- oxygen vacancy in amorphous mixed In–Ga oxide, metal ratio In:Ga = 1:2, 180-atom model no. 4, E_F = E_CBM, chemical potential from ½O2: HISS (remark: a learned potential made the glass; not checked against measurements) formation energy at the most stable site (charge 0) 3.00 eV
- bare (0001) surface of α-Al2O3, surface Al atom (bonded to 3 O, and to I of the adsorbate; 0.5 Å above the adsorbate-free surface's top heavy atom) beside reacted TiI4 (split into I3Ti (on Al and O) and I (on Al)), surface concentration Γ = 0.73 nm⁻²: r2SCAN+rVV10 (remark: other products may be lower) shortest bond length Al-O 1.75 Å, longest bond length Al-O 1.77 Å, bond length Al-I (to the adsorbate) 2.55 Å
- BCl3 + HI → BCl2I + HCl protolysis transition state in the gas phase, reaction path with 2S+1 = 1: ωB97X-D3(BJ) magnitude of the imaginary frequency 935 cm-1, total Hirshfeld charge on the first reactant's atoms -0.13 e
- Cu2O(100) surface bearing 5.6 bridging OH groups per nm², representing the native oxide of copper, reaction O-H* + MoOF4 → O-MoOF3* + HF, surface cell area 1.43 nm², p = 10 Pa: transition-state theory on rev-vdW-DF2//r2SCAN+rVV10 (remark: this method missed its lab check on sticking probabilities; a lower path may exist; an electron probably moves on adsorption) log10 of the net rate per site in s⁻¹, ignoring competing reactions (150 °C) 4.1, log10 of the net rate per site in s⁻¹, ignoring competing reactions (250 °C) 4.1, log10 of the net rate per site in s⁻¹, ignoring competing reactions (350 °C) 3.8, log10 of the net rate per site in s⁻¹, ignoring competing reactions (450 °C) 3.4
- bare Si(100), with buckled dimers (p(2×2)), N atom (in C3H8N; bonded to 2 C, and to Si of the surface) of the adsorbed product of the step Hf(NEtMe)4 → Hf(NEtMe)3* + NEtMe*, coverage 0.85 per nm²: r2SCAN+rVV10 (remark: the product may have lower forms) bond length N-C 1.45 Å, bond length N-Si (to the surface) 1.74 Å, height above the adsorbate-free surface's top heavy atom 1.4 Å
- Pd substituted at the Ta position in non-crystalline Ta36Si14N50, site average: PBEsol on r2SCAN geometries (remark: not checked against measurements; a learned potential made the glass; the glass settled further at some sites; only 1 site gave a value; sites were chosen for an easy hop of the host's atom) barrier to hop into a neighbouring Ta vacancy 0.47 eV
- Ba/Mo co-substituted ZrO2 (monoclinic, P21/c) with cation fractions of 6.25% and 6.25%, respectively, fully relaxed, single Zr28Ba2Mo2O64 SQS: r2SCAN+rVV10 (remark: not checked against measurements; the monoclinic phase is strongly distorted) shortest edge of the pseudocubic cell 5.181 Å, middle edge of the pseudocubic cell 5.202 Å, longest edge of the pseudocubic cell 5.448 Å
- bare Rh(111) slab, surface Rh atom (bonded to 9 Rh, and to Co of the adsorbate; level with the adsorbate-free surface's top heavy atom) beside reacted Co(CO)3(NO) (split into C2CoNO3 (on Rh) and CO (on Rh)), surface concentration Γ = 1.01 nm⁻²: r2SCAN ΔSCF on r2SCAN+rVV10 geometries (remark: its lab check passed, but had no case like this; other products may be lower) core-level Rh 3d5/2 binding energy (from the Fermi level, calibrated to one measured line) 306.85 eV, core-level Rh 3d5/2 binding-energy shift (relative to the substrate's own line) -0.37 eV, initial-state part of the Rh 3d5/2 shift (relative to the substrate's own line) -0.41 eV, final-state (screening) part of the Rh 3d5/2 shift (relative to the substrate's own line) 0.04 eV
- copper (Cu) [Fm-3m], intrinsic SF on (111), stretched by 3% perpendicular to the plane, with the work term for that constant stress included: r²SCAN (remark: not checked against measurements) fault energy 40.6 mJ/m²
- InGaZnO4 in the amorphous phase, Ga atom (neighbours O at 1.79, 1.80 and 1.90 Å; H at 1.62 Å; nearest metal Zn at 3.00 Å; 1.62 Å from the defect) at an O vacancy holding two H (charge 0; as two H on metals; the missing O was bonded to 2 Ga and 1 Zn; nearest metals Ga at 1.7 Å, Ga at 1.9 Å, Zn at 2.0 Å, Zn at 3.8 Å and In at 3.9 Å): r2SCAN ΔSCF (remark: not checked against measurements; a learned potential made the glass) core-level Ga 2p binding-energy shift (relative to its element's mean in the defect-free film) 0.20 eV
- Ni vacancy on Ni-terminated δ-Ni2Si(100), non-reconstructed surface, lowest-γ termination: PBEsol + transition-state theory with r2SCAN vibrations (remark: the same calculation in r2SCAN missed its lab check on pure metals' adatoms) log10 of the defect's own diffusion coefficient in cm²/s at 300 °C (along [010]) -11.4
- slab model of the monoclinic ZrO2 (100) surface (P21/c, free-standing, 6 cation layers), with 2 adsorbed NH3 per face in a 28 Å² surface unit cell: PBEsol on r2SCAN+rVV10 geometries (remark: not checked against measurements; sensitive to the arrangement of H) magnitude of the difference between its faces' vacuum levels 0.00 eV